First-principles data

Mg5SeS4 in I4/m, pair: S Se; PET-MAD, in a cluster expansion on structures that the potential relaxed and DFT didn't; antisite concentration at 1000 K from a cluster expansion fitted to a machine-learned potential: 80 %; chemical ordering energy from a cluster expansion fitted to a machine-learning potential: 0.0 meV/atom